DFT results

1. Mg3PtSi2Y3(10-10) surface [P-62m], thickness t = 18.6 Å: SCAN+rVV10 density of states within about 0.2 eV of the Fermi energy 0.407 states/eV per atom
2. Pt8In [I4/mmm]: HSE12s density of states within about 0.2 eV of the Fermi energy 0.759 states/eV per atom
3. Se4SnTa [C2/m], nanosheet, thickness of 2 layers: r2SCAN+D3(BJ) density of states within about 0.2 eV of the Fermi energy 0.404 states/eV per atom
4. La4InGa2 [R-3m]: LDA density of states within about 0.2 eV of the Fermi energy 1.047 states/eV per atom
5. Ag2Pt3, (0001) slab, thickness ~12 Å, Ru replacing the outermost Pt atoms: LDA density of states within about 0.2 eV of the Fermi energy 1.408 states/eV per atom, electron spin polarization in an energy window around EF 14.41 %, maximum spin magnetic moment on a single atom 0.630 μB
6. Zr2SSe2Te [Cm], sheet, 1 layer: rVV10 density of states within about 0.2 eV of the Fermi energy 0.136 states/eV per atom
7. N3Ti2V(0 1 0) surface [P21/m], thickness t = 8.8 Å: MGGAC density of states within about 0.2 eV of the Fermi energy 0.405 states/eV per atom
8. Al2GaN2P [P3m1]: LDA density of states within about 0.2 eV of the Fermi energy 0.089 states/eV per atom
9. COTi2(1 1 0) surface [I41/amd], thickness t = 9.0 Å: r2SCAN density of states within about 0.2 eV of the Fermi energy 0.367 states/eV per atom
10. Ge2ScY2(1 0 0) surface [P4/mbm], thickness t = 3.6 Å: LDA density of states within about 0.2 eV of the Fermi energy 1.767 states/eV per atom
11. AgCoCu5 [R3m]: r2SCAN density of states within about 0.2 eV of the Fermi energy 0.388 states/eV per atom, electron spin polarization in an energy window around EF -27.18 %, maximum spin magnetic moment on a single atom 1.979 μB
12. CoGaMo [I4mm]: r2SCAN density of states within about 0.2 eV of the Fermi energy 0.558 states/eV per atom, ⟨vF⟩ 3.846 10⁵ m/s, electron spin polarization in an energy window around EF 3.55 %, maximum spin magnetic moment on a single atom 0.935 μB
13. Co2RuSc3Sn3(10-10) surface [P-62m], thickness t = 6.4 Å: BEEF-vdW density of states within about 0.2 eV of the Fermi energy 0.930 states/eV per atom, maximum spin magnetic moment on a single atom 0.002 μB
14. LaSi3Ta, (11-20) slab, ca. 9 Å thick, in the ordered crystal's own setting: rev-vdW-DF2 density of states within about 0.2 eV of the Fermi energy 0.686 states/eV per atom
15. InS4Se4Ta4(0 0 1) surface [F-43m], thickness t = 5.2 Å: PBEsol density of states within about 0.2 eV of the Fermi energy 0.787 states/eV per atom
16. AlAuNb [P63/mmc]: MVS density of states within about 0.2 eV of the Fermi energy 0.614 states/eV per atom